First-principles data

With HSE06 ΔSCF on r2SCAN geometries, we obtain for an O atom (of a hydroxyl; neighbours Zn at 2.03 Å (which has 5 O), In at 2.14 Å (3 O); H at 0.977 Å; 0.98 Å from the defect) at interstitial H (charge -1; as a hydroxyl; nearest metals Zn at 2.5 Å, Ga at 2.5 Å, In at 2.6 Å, In at 2.7 Å and Zn at 3.0 Å) in amorphous InGaZnO4 of low density (5.24 g/cm³) (remark: a learned potential made the glass; metals trap two of the electrons, and in HSE06 such forms are almost never as stable as charge +1; includes a lasting rearrangement of the glass; without the cell's charged background, about 0.2 eV higher per unit of positive charge) a core-level O 1s binding-energy shift (relative to its element's mean in the defect-free film) of 0.80 eV.